Formula, Symmetry, Case, Method, Remark, Result
Ru(0001) (clean surface), -, "C atom (bonded to 3 H and C; one of 2 alike) of intact adsorbed 3-hexyne, θ = 0.99 nm⁻²", r2SCAN+rVV10, -, bond length C-H 1.09 Å; bond length C-C 1.53 Å; height above the adsorbate-free surface's top heavy atom 3.4 Å
InP (indium(III) phosphide), "F-43m, #216", "(111) biaxial tension, equal in-plane strains, zero out-of-plane normal stress", DFT (PBEsol), not checked against measurements, ideal biaxial strength (first peak of the true stress) 11.8 GPa; engineering biaxial strain at the peak stress 20 %
RuAl (ruthenium aluminide), "Pm-3m, #221", Ni_{Ru} defect, RPBE, not checked against measurements, "formation energy relative to that of Ni's most stable site (extreme Ru-rich limit, where a native defect costs no energy) 0.00 eV; formation energy relative to that of Ni's most stable site (extreme Al-rich limit, where a native defect costs no energy) 0.00 eV; formation energy relative to that of Ni's most stable site (chemical potentials midway between their two extremes) 0.00 eV"
β-silicon nitride, "P63/m, #176", "P_{Si}-H_{i} complex, charge +1, spin 1/2, about C1 symmetry, nucleus: Si with 4 N at 1.73 to 1.74 Å, 2.66 Å from the atom with the most spin", HSE06 hybrid DFT, this charge is never the stable one, net spin on the atom (in its Voronoi cell) -0.001 electrons; net p spin on the atom (in its PAW sphere) -0.001 electrons; net d spin on the atom (in its PAW sphere) -0.001 electrons
gaseous Te(vinyl)⁺, -, "triplet, cation of: vinyltellurium", B2GP-PLYP-D3(BJ)//ωB97X-D3(BJ), "the singlet is spin-contaminated, so the true gap is probably about twice this", electronic energy of the singlet relative to the triplet 0.31 eV
amorphous InGaZnO4 of low density (5.24 g/cm³), -, "O atom (neighbours Zn at 1.84 Å (which has 3 O), Ga at 1.86 Å (4 O), Zn at 1.90 Å (4 O); 3.05 Å from the defect) at an O vacancy (charge +2; the missing O was bonded to 2 Ga and 1 Zn; nearest metals Zn at 2.8 Å, Ga at 3.0 Å, Ga at 3.1 Å, Ga at 3.1 Å and Zn at 3.1 Å)", HSE06 on r2SCAN geometries, such values missed their lab check; a learned potential made the glass; includes a lasting rearrangement of the glass, quadrupole coupling C_Q of ¹⁷O 6.25 MHz; field-gradient asymmetry η 0.26
Rh, Fm-3m, Zn on Rh's site, RPBE + defect scattering theory, -, residual resistivity in the dilute limit 3.09 μΩ cm per at.%
amorphous SiO2 with 4.1 OH/nm², -, "band of the Si-O stretch of OH bonded to Si (mixed with the bend of OH bonded to Si; motion of the slab's own bonds; the higher in wavenumber of 2 such; one mode per cell) at the reacting site after the step O-H* + HfCl4 → O-HfCl3* + HCl, cell covering 1.5 square nanometres", r2SCAN+rVV10, "one small patch, and a learned potential made the glass; the product may have lower forms", mean length of the stretching bonds 1.591 Å; Cartesian force constant between the bond's two atoms (along the bond) 32.7 eV/Å²; share of the named motion in the band 41 %
"H2O impurity (one molecule, intact or as two OH) in amorphous 1:2:1 In-Ga-Zn oxide", -, "at a site beside a void where it rests at charge 0 as two hydroxyls, with O bonded to Ga at 1.83 Å, In at 2.09 Å, and O bonded to In at 2.13 Å, In at 2.28 Å", HSE06 hybrid DFT, "a learned potential made the glass; not checked against measurements, and a related check on crystals missed; one site in one model", energy as two hydroxyls less that as the whole molecule -0.65 eV
4H-silicon carbide, "P63mc, #186", "H_{i}-H_{i} complex, overall spin moment 1 μB when the defect charge is -1, 0 μB when it is -2", DD-r2SCAN, one charge is never the lowest (negative U); the pair isn't bound at some charges, transition level above valence band (-1/-2) 1.68 eV; transition level below conduction band (-1/-2) 1.82 eV
one added water molecule (whole or as two hydroxyls) in amorphous In-Zn oxide (In:Zn = 1:2), -, void-adjacent site average, HSE06 hybrid DFT, "a learned potential made the glass; not checked against measurements, and a related check on crystals missed", energy as two hydroxyls less that as the whole molecule -0.68 eV
clean α-Al2O3(0001) slab, -, "surface Al atom (bonded to 3 O, and to Cl of the adsorbate; 0.5 Å above the adsorbate-free surface's top heavy atom) beside the adsorbed product of the step SiMe3Cl → SiMe3* + Cl*, θ = 0.73 nm⁻²", r2SCAN+rVV10, the product may have lower forms, shortest bond length Al-O 1.75 Å; longest bond length Al-O 1.77 Å; bond length Al-Cl (to the adsorbate) 2.15 Å